DFT results

Q: What does DD-PBE0 on HSE06 geometries give for C on the N site neighboring Zn on the Al site in aluminium nitride (AlN) (charge -1, spin 1/2, about C3v symmetry, nucleus: Zn with 3 N at 2.00 Å and 1 C at 2.12 Å, part of the defect, 2.12 Å from the atom with the most spin) (remark: the isotropic part lacks core polarization)?
A: The ⁶⁷Zn isotropic hyperfine interaction A_iso is 9.46 MHz and the Zn-67 anisotropic HFCC A_dip (A∥ = A_iso + 2A_dip) is 14.3 MHz.

Q: What does DD-PBE0 on HSE06 geometries give for N on the O site neighboring Li at an interstitial site in zinc monoxide (ZnO) (charge +1, spin 1/2, about Cs symmetry, nucleus: Zn with 3 O at 1.93 to 1.94 Å and 1 N at 2.18 Å, 2.18 Å from the atom with the most spin) (remark: the isotropic part lacks core polarization)?
A: The ⁶⁷Zn isotropic hyperfine interaction A_iso is -14.2 MHz and the Zn-67 anisotropic HFCC A_dip (A∥ = A_iso + 2A_dip) is 9.17 MHz.

Task: estimate the PBEsol on HSE06 geometries result for Ge on In's site next to Zn on In's site in bixbyite In2O3 (Ia-3) (charge +1, spin 1/2, on the In site with 6 O at a mean 2.18 Å and the In site with 6 O at a mean 2.19 Å, about C1 symmetry, nucleus: Zn with 5 O at 2.04 to 2.19 Å, part of the defect, 2.19 Å from the atom with the most spin) (remark: a lower, rearranged state exists; the isotropic part lacks core polarization).
Answer: ⁶⁷Zn isotropic hyperfine interaction A_iso -30.1 MHz and Zn-67 anisotropic HFCC A_dip (A∥ = A_iso + 2A_dip) -6.49 MHz